Simulation summary

GLLB-SC run on Ga1 In1 Se2 (Cm), sheet, layer count 2 finished: hole conductivity effective mass (directional harmonic mean) = 3.045 mₑ
DFT (PBE) run on Al2 Ga1 Li3 O6 (C2/m) finished: hole conductivity effective mass (directional harmonic mean) = 1.374 mₑ, VRH shear modulus G = 87.72 GPa, Young's modulus E in the Hill approximation = 216.4 GPa, maximum zone-centre phonon frequency ω_max of the modelled cell = 647.9 cm^-1, LiAlO2–LiGaO2 mixing energy (R-3m endmembers as reference) = 7.805 meV per atom
r2SCAN+D3(BJ) run on Mo3WS12 (P4) (remark: doubtful) finished: hole conductivity effective mass (directional harmonic mean) = 2.613 mₑ
DFT (PBE) run on Ca1 Mg7 Si4 (P-43m) finished: hole conductivity effective mass (directional harmonic mean) = 0.438 mₑ, VRH shear modulus G = 38.14 GPa, Young's modulus E in the Hill approximation = 91.60 GPa, maximum zone-centre phonon frequency ω_max of the modelled cell = 314.6 cm^-1, Mg2Si–Ca2Si mixing energy (Fm-3m endmembers as reference) = 16.68 meV per atom, polycrystalline Poisson's ratio ν (Hill average) = 0.201
PBE+D3(BJ) run on S1 Sb2 Se1 Te1 (P21/m), sheet, 1L nanosheet finished: hole conductivity effective mass (directional harmonic mean) = 0.313 mₑ
DFT (PBE) run on LuGaO3 (R3c) (remark: doubtful) finished: hole conductivity effective mass (directional harmonic mean) = 6.602 mₑ
rev-vdW-DF2 run on Ca2CdC3N6 (C2/m) finished: hole conductivity effective mass (directional harmonic mean) = 1.114 mₑ, CaCN2–CdCN2 mixing energy (R-3m endmembers as reference) = 1.693 meV per atom
DFT (PBE) run on Al3 As4 In3 P2 (C222) finished: hole conductivity effective mass (directional harmonic mean) = 0.143 mₑ
DFT-LDA run on Cl4 Cs3 K1 (Im-3m) finished: hole conductivity effective mass (directional harmonic mean) = 1.036 mₑ, VRH shear modulus G = 14.38 GPa, Young's modulus E in the Hill approximation = 36.31 GPa, maximum zone-centre phonon frequency ω_max of the modelled cell = 148.6 cm^-1, polycrystalline Poisson's ratio ν (Hill average) = 0.263, longitudinal wave velocity of the polycrystalline aggregate = 3.330 km s⁻¹
GLLB-SC run on Cd2HgCl6 (C2/m) finished: hole conductivity effective mass (directional harmonic mean) = 1.733 mₑ
PBE+D3(BJ) run on Al2 Ga1 In1 Se4, sheet (remark: doubtful) finished: hole conductivity effective mass (directional harmonic mean) = 8.297 mₑ
DFT (PBE) run on Ba2 O9 Sn1 Sr1 Zr2 (P3m1) (remark: doubtful) finished: hole conductivity effective mass (directional harmonic mean) = 1.201 mₑ
TPSS run on Ga1 O3 Sc1 (R32) (remark: doubtful) finished: hole conductivity effective mass (directional harmonic mean) = 1.433 mₑ
rev-vdW-DF2 run on SnO2 (P63mc), sheet, 2 layers finished: hole conductivity effective mass (directional harmonic mean) = 4.974 mₑ
DFT (PBEsol) run on Al4 As1 P3 (P63mc) finished: hole conductivity effective mass (directional harmonic mean) = 0.394 mₑ, AlAs–AlP mixing energy (P63mc endmembers as reference) = 3.048 meV per atom
SCAN run on Al1 Ga2 In1 S6 (R3) finished: hole conductivity effective mass (directional harmonic mean) = 0.629 mₑ